According to BLYP, Zn4SO3 in P-43m has an enthalpy of mixing ΔH_mix from the F-43m end members ZnO and ZnS of 93.74 meV atom⁻¹, a VRH Poisson's ratio of 0.331, a polycrystalline longitudinal elastic wave velocity vl of 5.266 km s⁻¹, a polycrystalline transverse sound velocity of 2.646 km s⁻¹ and a Debye temperature ΘD from the average sound velocity of 361.0 K.